Calculated properties

formula & space group & case & functional & remark & result \\
\hline
Ga2CoRu & Fm-3m, No. 225 & - & DFT (LDA) & doubtful & electronic DOS in a window of about ±0.2 eV centered on the Fermi energy 0.416 states/eV per atom \\
CsCl-type FeCo & - & at 12 gigapascals & MEAM (force field) & without LO-TO splitting & highest-frequency Γ mode without LO–TO splitting 314 cm^-1 \\